GaBP2 [Cm] was studied in PBEsol (remark: doubtful), where its ε(0) equals 11.8.
CaSr4Se3S2 [Cm] was studied in r2SCAN, where its ε(0) equals 11.9.
Within r2SCAN, 2H-AgAlO2 (+1.5% isotropic strain within the (11-20) plane) is found to have an ε(0) of 10.2.
pyrite-type SiN2 was studied in LDA, where its ε(0) equals 10.8.
Na2Al2OSe3 [C2] was studied in r²SCAN+D4, where its ε(0) equals 9.3.
K2Po [I4/mmm] was studied in r²SCAN+D3(BJ)-ATM, where its ε(0) equals 5.7.
tetragonal BaO2 (+3.6% [001]/[110] shear strain) was studied in r2SCAN, where its ε(0) equals 14.0. Experimentally, unstrained BaO2 (C11, I4/mmm) has a static permittivity of 10.7 (at 2 MHz).
Within PBEsol, Ca2AlGaTa2O10 [C2] is found to have an ε(0) of 32.0.